We ran MACE-MPA-0 (machine-learned potential) on MnIrCoSn (F-43m) and found that its lowest zone-center optical phonon frequency (negative if imaginary) is 149.8 cm⁻¹.

We ran rVV10 on C2H9N4O4As (Cc, No. 9) and found that its lowest zone-center optical phonon frequency (negative if imaginary) is 34.02 cm⁻¹.

We ran PBEsol on ZrMo2 (Fd-3m, No. 227) (using the ZrCo2 cell parameters) and found that its lowest zone-center optical phonon frequency (negative if imaginary) is 135.1 cm⁻¹.

When VRuFe2 (P4/mmm, No. 123) is calculated with PBEsol, the lowest zone-center optical phonon frequency (negative if imaginary) is 179.6 cm⁻¹.

We ran PBEsol on CoPtGeSi3 (R3m, No. 160) and found that its lowest zone-center optical phonon frequency (negative if imaginary) is 78.79 cm⁻¹.

We ran PET-OMAD-S (machine-learned potential) on TaW5Mo4 (P4/mmm, No. 123) and found that its lowest zone-center optical phonon frequency (negative if imaginary) is 52.04 cm⁻¹.

We ran MACE-MPA-0 (machine-learned potential) on Ag3CuAl6 (P3m1, No. 156) and found that its lowest zone-center optical phonon frequency (negative if imaginary) is 38.97 cm⁻¹.

When Rh3Au (Pm-3m, No. 221) is calculated with MACE-MPA-0 (machine-learned potential), the lowest zone-center optical phonon frequency (negative if imaginary) is 113.7 cm⁻¹.

We ran rVV10 on Hf3Fe4In (R-3m) and found that its lowest zone-center optical phonon frequency (negative if imaginary) is 111.0 cm⁻¹.

When C10H6B2F4N4 (C2/m, No. 12) is calculated with r2SCAN+D3(BJ), the lowest zone-center optical phonon frequency (negative if imaginary) is 60.45 cm⁻¹.

We ran MACE-MPA-0 (machine-learned potential) on Ni4Cu5 (I4/mmm, No. 139) and found that its lowest zone-center optical phonon frequency (negative if imaginary) is 147.9 cm⁻¹.

We ran PBEsol on NiAg7 (I4/mmm) and found that its lowest zone-center optical phonon frequency (negative if imaginary) is 86.66 cm⁻¹.

We ran PBEsol on TaW2Mo3 (I4/mmm, No. 139) and found that its lowest zone-center optical phonon frequency (negative if imaginary) is 94.67 cm⁻¹.

We ran PET-OMAD-S (machine-learned potential) on TiPt3Ag2 (Cmmm, No. 65) and found that its lowest zone-center optical phonon frequency (negative if imaginary) is 87.78 cm⁻¹.

When CoAg2PdIn2 (P3m1, No. 156) is calculated with PET-OMat-S (machine-learned potential), the lowest zone-center optical phonon frequency (negative if imaginary) is 72.29 cm⁻¹.

We ran LDA on Pt2Si (Fm-3m, No. 225) and found that its lowest zone-center optical phonon frequency (negative if imaginary) is 167.3 cm⁻¹.